Calculated properties

Calculations on the reaction Ru(dmbd)(CO)₂* → Ru(CO)₂* + dmbd* on Ru(0001) (dmbd: 2,3-dimethylbutadiene) with harmonic transition-state theory on r2SCAN+rVV10//rev-vdW-DF2 (remark: the same calculation in rev-vdW-DF2 missed its lab check on barriers; a ligand is bound by another atom than usual; an earlier saddle may be higher; only an estimate, as no saddle converged) yield a base-10 logarithm of the per-site reverse rate constant in s⁻¹ at 300 °C and unit coverages of -0.7.
With harmonic transition-state theory on RPBE//rev-vdW-DF2, we obtain for the dissociation of adsorbed Si₂H₆ into SiH₃SiH₂* and H* on Rh(111) bearing 1.3 hexafluoroacetylacetonate per nm² (1.57 nm² cell, hfac: hexafluoroacetylacetonate) (remark: no saddle was found on the path; further bonds break past the saddle) a base-10 logarithm of the per-site reverse rate constant in s⁻¹ at 300 °C and unit coverages of -6.0 and a log10 of the reactive uptake coefficient at 300 °C, excluding site blocking by the layer of -3.4.
Calculations on the reaction Ir(Cp)* → Ir(cyclo[CCHCHCHCH])* + H* on Ir(100) with harmonic transition-state theory on r2SCAN+rVV10//rev-vdW-DF2 (remark: the same calculation in rev-vdW-DF2 missed its lab check on barriers; an adsorbate's ring lies on the surface, and has nearly left its metal) yield a base-10 logarithm of the per-site reverse rate constant in s⁻¹ at 300 °C and unit coverages of 2.3.